formula & symmetry & case & method & result \\
\hline
Ba$_{2}$Au$_{5}$Al$_{5}$ & Amm2 & - & r2SCAN & imaginary part of the interband dielectric function at 0.5 eV 49; imaginary part of the interband dielectric function at 0.75 eV 45; imaginary part of the interband dielectric function at 1 eV 33; imaginary part of the interband dielectric function at 1.25 eV 29; imaginary part of the interband dielectric function at 1.5 eV 28; imaginary part of the interband dielectric function at 2 eV 21 \\
TaAlB & Cmcm & - & r2SCAN & C44 175 GPa; C55 198 GPa; C66 199 GPa \\
Y2TiRh5B2 & P4/mbm & - & r2SCAN & plasma energy 3.37 eV; Fermi velocity v$_{F}$ (rms) 4.86 ×10⁵ m/s; ρλ 22.0 ×10⁻¹⁶ Ω m²; smallest principal plasma frequency 1.81 eV; largest principal plasma frequency 5.25 eV; resistivity × MFP along the best axis 9.38 ×10⁻¹⁶ Ω m² \\
Mn$_{3}$Pd$_{3}$Au$_{2}$ & Cmmm & - & r2SCAN & avg. Bader vol. (Mn) 11.3 Å³; avg. Bader vol. (Pd) 16.9 Å³; avg. Bader vol. (Au) 19.6 Å³ \\
BaFe$_{2}$F$_{7}$ & P$\bar{1}$ & - & r2SCAN+U & C44 33.1 GPa; C55 29.7 GPa; C66 29.2 GPa; C14 -4.0 GPa; C15 1.2 GPa; C16 4.5 GPa \\
Ca$_{2}$Rh$_{3}$Sb & R$\bar{3}$m & - & r2SCAN & N(E$_{F}$) 0.52 per eV per atom \\
Zr$_{2}$CuAs$_{4}$ & P$\bar{4}$m2 & - & r2SCAN & imaginary part of the interband dielectric function at 3 eV 17; imaginary part of the interband dielectric function at 5 eV 10 \\
Ta$_{2}$Be$_{3}$Al & P6$_{3}$/mmc & - & r2SCAN & absorptive part ε$_{2}$ of the interband dielectric function averaged from 800 to 2500 nm 38 \\
Ho$_{2}$NiSn$_{6}$ & Cmmm & 119Sn Mössbauer effect & r2SCAN & mean IS (vs. CaSnO$_{3}$ or SnO$_{2}$) 2.06 mm/s \\
ZnSn & P6$_{3}$/mmc & - & r2SCAN & zinc electric field gradient (V$_{zz}$) -1.22 ×10²¹ V/m²; asymmetry parameter of the electric field gradient at Zn 0.00; absolute value of eQV_zz/h at the zinc nucleus 3.60 MHz; highest-frequency Zn NQR line 1.08 MHz; tin electric field gradient (V$_{zz}$) 4.25 ×10²¹ V/m²; asymmetry parameter of the electric field gradient at Sn 0.00 \\
Rb$_{2}$InMoF$_{6}$ & Fm$\bar{3}$m & - & r2SCAN+U & V/N 19.6 A^3/atom \\
BaIrN & P4$_{2}$/mmc & - & r2SCAN & real part of the dielectric constant at a wavelength of 633 nm -1.6; absorptive part ε$_{2}$ of the complex permittivity for 633 nm light 4.7 \\
Mg3Ag7Ga2 & I4/mmm & - & r2SCAN & absorptive part ε$_{2}$ of the interband dielectric function averaged from 800 to 2500 nm 30 \\
LaNiRhSn$_{2}$ & P4/nmm & - & r2SCAN & V/N 20.9 A^3/atom \\
CuUBr$_{6}$ & C2 & - & r2SCAN+rVV10 & minimum Cu–Br interatomic distance 2.43 Å; minimum U–Br interatomic distance 2.65 Å \\
TiNiCu$_{2}$ & F$\bar{4}$3m & - & r2SCAN & intensity reflection coefficient at 450 nm 51 %; intensity reflection coefficient at 550 nm 55 %; intensity reflection coefficient at 633 nm 61 %; intensity reflection coefficient at 650 nm 60 % \\
Ti4Ge2CO & P-3m1 & - & r2SCAN & avg. Bader vol. (Ti) 9.8 Å³; avg. Bader vol. (Ge) 20.7 Å³; avg. Bader vol. (C) 12.5 Å³; avg. Bader vol. (O) 10.7 Å³ \\
Ta2PtSe7 & C2/m & - & r2SCAN+rVV10 & Pt 5d PDOS at E$_{F}$ (states/eV/Pt atom) 0.043; Ta 5d PDOS at E$_{F}$ (states/eV/Ta atom) 0.25; Se 4p PDOS at E$_{F}$ (states/eV/Se atom) 0.062 \\
RbInPu$_{2}$Br$_{8}$ & P2/m & - & r2SCAN+rVV10 & V/N 38.0 A^3/atom \\
Hf$_{2}$AuC & P6$_{3}$/mmc & - & r2SCAN & small-sphere absorption in water over the 400–700 nm range 18 μm²/μm³; small-sphere absorption in water over the 700–1350 nm range 6.6 μm²/μm³ \\
Gd$_{2}$Ni$_{7}$ & R$\bar{3}$m & - & r2SCAN & intensity reflection coefficient at 450 nm 56 %; intensity reflection coefficient at 550 nm 60 %; intensity reflection coefficient at 633 nm 63 %; intensity reflection coefficient at 650 nm 63 % \\
ScGe$_{3}$ & Cmcm & - & r2SCAN & scandium electric field gradient (V$_{zz}$) -0.77 ×10²¹ V/m²; asymmetry parameter of the electric field gradient at Sc 0.26; absolute value of eQV_zz/h at the scandium nucleus 4.08 MHz; highest-frequency Sc NQR line 0.868 MHz \\
HfNbCu & P4/nmm & - & r2SCAN & product of resistivity and electron mean free path along the least favourable axis 19.7 ×10⁻¹⁶ Ω m² \\
SrPtSb & P$\bar{6}$m2 & - & r2SCAN+rVV10 & minimum Pt–Sb interatomic distance 2.60 Å; minimum Sr–Sb interatomic distance 3.43 Å; minimum Sr–Pt interatomic distance 3.44 Å \\
KCd$_{2}$AtO$_{6}$ & R3 & - & r2SCAN & potassium electric field gradient (V$_{zz}$) 1.78 ×10²¹ V/m²; asymmetry parameter of the electric field gradient at K 0.00; absolute value of eQV_zz/h at the potassium nucleus 2.60 MHz; highest-frequency K NQR line 1.30 MHz; astatine electric field gradient (V$_{zz}$) 0.42 ×10²¹ V/m²; asymmetry parameter of the electric field gradient at At 0.00 \\
BaPt$_{5}$Si$_{2}$ & Immm & - & r2SCAN & product of resistivity and electron mean free path along the least favourable axis 32.6 ×10⁻¹⁶ Ω m² \\
NaHgNpCl$_{6}$ & P312 & - & r2SCAN+rVV10 & electron DOS mass m$_{de}$ 0.73 m_e; conduction band effective density of states N$_{c}$ at 300 K 1.6e+19 cm^-3; energy distance to the next-lowest conduction band with the same spin orientation 0.93 eV; energy separation to the opposite-spin conduction band minimum 0.24 eV; hole effective mass m$_{p}$* 10 m_e; m$_{h}$* (DOS) 7.7 m_e \\
Sr$_{2}$V(PO$_{4}$)$_{3}$ & C2/c & - & r2SCAN shifted to the HSE06 gap & 589 nm index of refraction with vibration direction approximately normal to (100) 2.27; index of refraction along b at a wavelength of 589 nm 2.38; refractive index at 589 nm at 6° to the c axis 2.48 \\
VFeNiGa & F-43m & - & r2SCAN & avg. Bader vol. (V) 9.9 Å³; avg. Bader vol. (Fe) 12.5 Å³; avg. Bader vol. (Ni) 12.8 Å³; avg. Bader vol. (Ga) 12.8 Å³ \\
ordered Hf$_{0.5}$Zr$_{0.5}$Ge & Pmc2$_{1}$ & - & r2SCAN & Ge 4p orbital occupancy per atom 2.9; centre of gravity of the occupied Ge 4p states with respect to the Fermi energy -3.79 eV \\
MgPa2S5 & Pbam & - & r2SCAN & hole effective mass along the b axis 0.95 m_e; hole effective mass along the c axis 2.5 m_e; m$_{h}$* (∥ a) 3.9 m_e \\
Rb$_{2}$LiGaAs$_{2}$ & Ibam & - & r2SCAN+rVV10 & shear modulus of elasticity 15.5 GPa; Young's modulus (Y) 38.7 GPa; Poisson coefficient 0.25; calculated density 4.15 g/cm3; incompressibility K 25.7 GPa; universal anisotropic index 0.97 \\